Calculated properties

reaction Ni(CO)4* → Ni(CO)3* + CO* on Al/Ni-terminated NiAl(110) precovered with 2.1 C2H5 per nm², cell cross-section 0.94 nm^2 by rev-vdW-DF2 (remark: this method missed its lab check on clean surfaces' barriers; no saddle was found on the path) => energy of the highest point on the proposed path relative to the gas-phase reactant -1.63 eV
SiH2(CH3)2* dissociation to SiH(CH3)2* + H* at the (0001) surface of ruthenium by RPBE//rev-vdW-DF2 (remark: it probably has a faster way to split; no saddle was found on the path; a reactant or product has no intact minimum) => energy of the highest point on the proposed path relative to the gas-phase reactant -1.40 eV
Zn(C2H5)Cl* dissociation to Zn(C2H5)* + Cl* at the (111) surface of rhodium by rev-vdW-DF2 (remark: this method missed its lab check; no saddle, as the path falls straight to the products; a reactant or product has no intact minimum) => energy of the highest point on the proposed path relative to the gas-phase reactant -1.76 eV
the reaction HBr* → Br* + H* on Mo(110) precovered with 8.0 N per nm², 1.12 nm² cell by optB88-vdW//rev-vdW-DF2 (remark: the same calculation in rev-vdW-DF2 missed its lab check on clean surfaces' barriers; the layer rearranges into a higher form than its reference, and a lower one may exist; the barrier may be far too high, as the top wasn't joined to the reactant; any barrier to entering the layer is left out; no saddle, as the path falls straight to the products) => energy of the highest point on the proposed path relative to the gas-phase reactant 0.22 eV
dissociation of adsorbed C2H2 into 2 adsorbed CH on Ir(111) at a C precoverage of 3.9 nm⁻², cell cross-section 1.03 nm^2 by RPBE//rev-vdW-DF2 (remark: the search may have missed a lower arrangement of the layer; the barrier may be far too high, as the top wasn't joined to the reactant; any barrier to entering the layer is left out; no saddle, as the path falls straight to the products) => energy of the highest point on the proposed path relative to the gas-phase reactant -0.90 eV